Computed values

antiparallel PbCl₂ bilayer (CdI₂ structure type) for the AbC AcB-to-AbC BaC sliding transition, anion positions in capital letters, lowest atomic plane first by LDA (remark: not checked against measurements) -> 2D stiffness coefficient C11 of a single layer 16.8 N/m, 2D stiffness coefficient C12 of a single layer 4.2 N/m
a parallel bilayer of WSi2N4 sliding from AbBcBbA BcCaCcB to AbBcBbA CaAbAaC stacking, under a vertical pressure of 4 GPa, sites lettered from the bottom, anions in capitals by LDA (remark: not checked against measurements) -> 2D stiffness coefficient C11 of a single layer 579.2 N/m, 2D stiffness coefficient C12 of a single layer 169.4 N/m